r2SCAN+rVV10 predicts that In3BiTe6 (space group P21/m, No. 11) has a calculated electronic band gap of 0.31 eV.

r2SCAN+U+rVV10 gives CrVF7 (space group P-1) a calculated electronic band gap of 2.13 eV.

r2SCAN0 predicts that lithium tetrachloroaluminate (LiAlCl4) (space group P21/c, No. 14) has a calculated electronic band gap of 8.31 eV.

r2SCAN meta-GGA gives Sr3GaSb3 (space group Cmce) (no spin) a calculated electronic band gap of 0.37 eV.

an optimally tuned hybrid with spin-orbit coupling gives barium zirconium selenide (BaZrSe3) (space group Pnma, No. 62) a calculated electronic band gap of 1.39 eV.

r2SCAN+U predicts that LiV2O5 (space group Pnma) has a calculated electronic band gap of 1.07 eV.

HSE06 hybrid DFT predicts that NaK6CsGe6Si2 (space group Pa-3, No. 205) has a calculated electronic band gap of 2.16 eV.

HSE06 hybrid DFT predicts that RuReO6 (space group R-3) has a calculated electronic band gap of 0.00 eV.

r2SCAN+rVV10 gives Bi2SnPd2 (space group P21/m, No. 11) a calculated electronic band gap of 0.00 eV.

HSE06 hybrid DFT gives W2Fe2O9 (space group C2/c, No. 15) a calculated electronic band gap of 3.72 eV.

r2SCAN meta-GGA gives Rh4Co3Zr (space group P4/mmm, No. 123) a calculated electronic band gap of 0.00 eV.

HSE06 with spin-orbit coupling gives InBiTe (space group P-3m1, No. 164) a calculated electronic band gap of 0.00 eV.

r2SCAN meta-GGA gives MnAs2 (space group Pnnm, No. 58) a calculated electronic band gap of 0.00 eV.

r2SCAN+rVV10 predicts that In2SiTe5 (space group P-1, No. 2) has a calculated electronic band gap of 0.00 eV.

r2SCAN meta-GGA gives Mo4O5 (space group I41/amd, No. 141) a calculated electronic band gap of 0.00 eV.

r2SCAN meta-GGA predicts that GeSi2O2 (space group C2, No. 5) has a calculated electronic band gap of 0.76 eV.